Computed values

Task: estimate the r²SCAN on HSE06 geometries result for a nearest-neighbor Mg(In)–V(In) pair in bixbyite indium oxide (charge -1, spin 1/2, on the In site with 6 O at a mean 2.18 Å and the In site with 6 O at a mean 2.19 Å, about C1 symmetry, nucleus: In with 6 O at 2.14 to 2.42 Å, 3.28 Å from the atom with the most spin).
Answer: e²Qq/h of ¹¹⁵In 193 MHz and site spin magnetisation (Voronoi-cell integration) -0.002 electrons

Task: estimate the r²SCAN on HSE06 geometries result for Tc on Ga's site in InGaZnO4 in P2/m (Ga and Zn ordered in rows, charge +2, spin 1, about Cs symmetry, nucleus: In with 6 O at 2.13 to 2.26 Å, 3.67 Å from the atom with the most spin, mean of 2 alike) (remark: the sign means little, as η is near 1).
Answer: e²Qq/h of ¹¹⁵In 149 MHz